Pd7AgP2 in I4/mmm, tetragonal by r²SCAN -> mean atoms-in-molecules (AIM) basin volume for Pd 16.0 Å³, mean atoms-in-molecules (AIM) basin volume for Ag 15.5 Å³, mean atoms-in-molecules (AIM) basin volume for P 12.6 Å³
Sr2Pd4Sn3Bi in P-4m2, tetragonal by r²SCAN -> interband contribution to ε_2 at 3 eV 6.1, interband contribution to ε_2 at 5 eV 6.7
IrH2Cl6 in C2/c, monoclinic by r2SCAN+rVV10 shifted to the HSE06 gap -> n_∞ 2.09, clamped-ion dielectric permittivity ε(∞) 4.35, n(589 nm) 2.13, birefringence in the long-wavelength limit 0.237, refractive-index anisotropy at 589 nm 0.673, direct-transition absorption onset at α = 1 × 10⁴ cm⁻¹ 1.44 eV
Zr3PdPt2InAl2 in Amm2, orthorhombic by r²SCAN -> bare conduction-electron plasma energy E_p 2.97 eV, lowest principal unscreened plasma frequency 0.92 eV, lowest plasmon energy 15.33 eV, solar energy absorption of an opaque layer 44 %, T_lum (film thickness 10 nm) 17 %, energy width ΔE of the hyperbolic window 0.34 eV
C20H10F6 in C2/c by r2SCAN+rVV10 -> average volume per atom 10 Å3/atom
C16H20S2 in C2221, orthorhombic by r2SCAN+rVV10 -> energy above the ground-state hull 116 meV/atom, E_coh 4.69 eV/atom, D_calc 1.42 g/cc
Ga7S10 in R32, rhombohedral by HSE06 -> computed band gap 3.4 eV
Sr3Au2Ge2 in C2/m, monoclinic by HSE06 -> computed band gap 0.0 eV
In2SnSe4 in P-42m by r2SCAN+rVV10 -> ΔE_f -0.5 eV/atom
CuAgGa in C2/m, monoclinic by r²SCAN (remark: metallic, and in good metals electrons carry most of the heat) -> B/G 3.42, longitudinal sound velocity 4.09 km s⁻¹, transverse speed of sound 1.88 km s⁻¹, average elastic wave velocity v_m 2.12 km s⁻¹, Θ_D 255 K, κ_L,min 0.72 W/m·K
In(OH)3 in R-3 by r²SCAN -> energy above the ground-state hull 0.0 meV/atom, E_coh 3.93 eV/atom, D_calc 4.34 g/cc [experiment: In(OH)3 (dzhalindite, Im-3): density 4410 kg/m³]
Cs2Pb(OH)6 in R-3, rhombohedral by r²SCAN -> H quadrupolar coupling magnitude 0.273 MHz, highest ν_NQR(H) 0.208 MHz